Calculated properties

* VIr3 [Pm-3m], Sb substituting for V, 1 in 8: r2SCAN+D3(BJ)+SOC substitution energy 2.43 eV
* indium aluminum antimonide In2AlSb3 [Cmc2_1], Ge incorporated on the Al sublattice, 1/4 substitution: PBEsol substitution energy 0.21 eV
* Ba2CdPoO6 [Fm-3m], P incorporated on the Po sublattice, 1/4 substitution: r2SCAN+rVV10 substitution energy -2.65 eV
* TiSe (titanium monoselenide) [P-6m2], I incorporated on the Se sublattice, 1/18 substitution: PET-OMat-S (machine-learned potential) substitution energy 2.33 eV
* tantalum manganese germanide TaMnGe [P-62m], Nb incorporated on the Ta sublattice, 1/9 substitution: MACE-MPA-0 (machine-learned potential) substitution energy -0.17 eV
* rock-salt tantalum carbide, As incorporated on the Ta sublattice, 1/27 substitution: MS-B86bl (remark: doubtful: it includes the strain energy of another functional's geometry) substitution energy 4.62 eV
* CaSnN2 [I-42d], P substituting for N, 1 in 16: LDA (remark: doubtful: it includes the strain energy of another functional's geometry) substitution energy 0.87 eV
* intermetallic Ti2Pt3Cu3 [R32], Zn incorporated on the Pt sublattice, 1/12 substitution: PBEsol substitution energy 0.87 eV
* Ba4GeTeI2 [P2/m], Sb incorporated on the Ge sublattice, 1/4 substitution: PBEsol+D3(BJ) (remark: doubtful: it includes the strain energy of another functional's geometry) substitution energy -1.13 eV
* CuAl2-type Ta2Ni [I4/mcm], Li substituting for Ni, 1 in 8: SevenNet-l3i5 (machine-learned potential) substitution energy 2.35 eV
* Co2AlSi2 [P-3m1], Pd substituting for Al, 1 in 6: HSE06 (remark: doubtful) substitution energy 2.08 eV
* palladium telluride Pd13Te3 [Fd-3m], P incorporated on the Te sublattice (site 1 of 2), 1/6 substitution: PET-MAD-S 1.6 (machine-learned potential) substitution energy -0.87 eV
* intermetallic Cs2LiBi [Cmcm], Sn incorporated on the Bi sublattice, 1/8 substitution: r2SCAN+rVV10 substitution energy 1.54 eV
* Cd3Zn3S4Te2 [P3m1], Sb incorporated on the Te sublattice (site 2 of 2), 1/8 substitution: rMS-RPBEl (remark: doubtful: it includes the strain energy of another functional's geometry) substitution energy 1.43 eV
* 4H-silver [P6_3/mmc], substitutional Sb atom (site 1 of 2), 1/36 substitution: MACE-MPA-0 (machine-learned potential) substitution energy 0.10 eV
* SrCuCrAs2 [I-4m2], Ba substituting for Sr, 1 in 5: r2SCAN+rVV10 (remark: doubtful: it includes the strain energy of another functional's geometry) substitution energy -0.18 eV